{"compound": "[Cu(H2O)6]²⁺ + SO4²⁻ = [Cu(SO4)(H2O)5] + H2O (aqueous)", "system": "ligand, in any protonation state: sulfate", "method": "ωB97M-V/SMD//B3LYP-D4 with no outer waters", "remark": "this method missed its lab check; the method's mean absolute error on like measurements is 8.1 log units", "log10 of the association constant at 25 °C": 11.7, "standard-state reaction Gibbs free energy (25 °C) [kJ mol⁻¹]": -66.9}
{"compound": "gas-phase dissociation Hf(OiPr)2⁺ → Hf(OiPr)⁺ + OiPr", "method": "ωB97M-V//ωB97X-D3(BJ)", "remark": "not checked against measurements", "dissociation energy at 0 K [eV]": 5.05}
{"compound": "tricarbonyl(1,3-cyclohexadiene)ruthenium adsorbed on α-cristobalite SiO2(101) with 4.9 single silanols per nm²", "system": "non-dissociative adsorption, θ = 0.61 nm⁻²", "method": "ωB97M-V//r2SCAN+rVV10", "remark": "the same calculation in r2SCAN+rVV10 missed its lab check", "adsorption energy E_ads (negative = exothermic) [eV]": -0.70}
{"compound": "rutile TiO2 with 2 Ti replaced by Al and 1 oxygen vacancy in a supercell of 16 formula units", "system": "lowest-energy ordering sampled, (101) thin film, biaxial misfit strain of -2%, P1 structure, undistorted rutile axes, clamped single domain at 0 K", "method": "r2SCAN+rVV10 with PBEsol's Born charges and ε∞", "remark": "this method missed its lab check; the rutile cell can't hold a distortion that may lower it; for one orientation of the dopants; the cell is polar, so this may be a frozen ferroelectric's response; r2SCAN+rVV10 missed a lab check of how strain shifts anatase's soft mode; undoped rutile TiO2 comes out much too soft", "electric-field-induced polarisation at 1 MV/cm along the softer of the two film-normal directions [μC/cm2]": 15.76, "out-of-plane energy storage density at 1 MV/cm (softer polarity) [J/cm³]": 6.66}
{"compound": "Ga1 In1 O4 Zn1", "space_group": "No. 10", "system": "Si–O complex (Si_{Ga}–O_{i}), row-wise ordering of Ga and Zn, pseudo-C1 defect with charge q = 0 and electron spin S = 1/2", "method": "DFT-HSE06", "remark": "this charge is never the stable one", "spin population summed over all Ga atoms [electrons]": 0.00, "spin population summed over all In atoms [electrons]": 0.00, "spin population summed over all O atoms [electrons]": 1.01, "spin population summed over all Si atoms [electrons]": -0.01, "spin population summed over all Zn atoms [electrons]": 0.01}
{"compound": "clean Mo(110)", "system": "C atom (in CO; bonded to O, and to 3 Mo of the surface) of reacted tricarbonyl(2,3-dimethylbutadiene)ruthenium (split into C8H10O2Ru (on Mo) and CO (on Mo)), surface concentration Γ = 0.89 nm⁻²", "method": "r2SCAN ΔSCF on r2SCAN+rVV10 geometries", "remark": "its lab check passed, but had no case like this; other products may be lower", "C 1s XPS peak position on a Fermi-referenced binding-energy scale calibrated with one measured line [eV]": 284.84}
{"compound": "Si(001)-(2×1) surface terminated with hydrogen except at the reaction site", "system": "band of the antisymmetric deformation of GeH3 bonded to Ge (4 modes per cell) at the reacting site after the step Ge2H6(g) → GeH3* + GeH3* (at neighbouring atoms of two dimers in one row (bare Ge and bare Ge)), slab model with a cell area of 2.4 nm²", "method": "rev-vdW-DF2", "remark": "the product may have lower forms", "intensity-weighted band centre (harmonic) [1/cm]": 844}
{"compound": "WAlB", "space_group": "Cmcm", "method": "DFT-PBEsol", "remark": "not checked against measurements", "areal ballistic conductance for transport normal to the (001) plane [×10¹⁵ S/m²]": 0.330, "areal ballistic conductance for transport normal to the (100) plane [×10¹⁵ S/m²]": 0.458, "areal ballistic conductance for transport normal to the (010) plane [×10¹⁵ S/m²]": 0.203, "areal ballistic conductance for transport normal to the (110) plane [×10¹⁵ S/m²]": 0.449, "areal ballistic conductance for transport normal to the (101) plane [×10¹⁵ S/m²]": 0.397, "areal ballistic conductance for transport normal to the (011) plane [×10¹⁵ S/m²]": 0.325}
{"compound": "aqueous Al(OH)2(H2O)-OAl(OH)2(H2O) + H3PO4 reaction (Al–O cleavage, Al2O3 cluster model)", "system": "extra explicit waters: 3, etchant: 1 M, path: new group binds to the metal first", "method": "r2SCAN-D4/SMD//B3LYP-D4", "remark": "this method missed its lab check; the change with temperature is unreliable; the metal has fewer neighbors than in many solids, so may react far more easily than its film; the metal may hold too few waters; ωB97M-V's barriers on metals are below measured ones; forms with a further bridge, which can be much lower, were left out", "log10 of the reaction rate per bond in 1/s from the Eyring equation at 80 °C with 1 M etchant": 5.7, "log10 of the reaction rate per bond in 1/s from the Eyring equation at 160 °C with 1 M etchant": 7.1}
{"compound": "tungstenite (WS2)", "space_group": "No. 194", "system": "Er at the W position", "method": "G₀W₀@r2SCAN + r2SCAN+rVV10 relaxation energies", "remark": "a charge may not be stable; an unsure finite-size correction; a doubtful quasiparticle; not converged with the cell's size; not checked against measurements; 4f levels left out", "charge-state transition level (3-/2-) referenced to the VBM [eV]": 1.63}
{"compound": "β-Si3N4(0001) covered with NH2 (6.0 nm⁻²) and NH (6.0 nm⁻²)", "system": "band of the bend of CH bonded to two C and Hf (mixed with the C-C stretch of CH bonded to two C and Hf; the 3rd highest in wavenumber of 5 such; 2 modes per cell) at the reacting site after the step N-H* + HfCp(NMe2)3 → N-Hf(C5H5)(NMe2)2* + HNMe2, slab model with a cell area of 1.5 nm²", "method": "DFT-PBEsol", "remark": "not checked against measurements; the product may have lower forms", "infrared intensity I⊥ (per cell, field perpendicular to the surface plane) [km/mol]": 12}
{"compound": "monoclinic HfO2", "system": "F–vacancy complex (F_{O}–V_{O}), most stable configuration of each charge state", "method": "DFT-HSE06", "remark": "the supercell may bias an open shell's anisotropy; not checked against measurements", "P_min (q = 0), lowest principal value of the elastic dipole tensor Pij (P > 0 for expansion) [eV]": -3.4, "middle principal value of the elastic dipole tensor Pij at q = 0 (positive = expands the crystal) [eV]": -1.4, "P1 in the 0 charge state (elastic dipole principal values ordered P1 ≥ P2 ≥ P3, positive for dilatation of the crystal) [eV]": 3.8}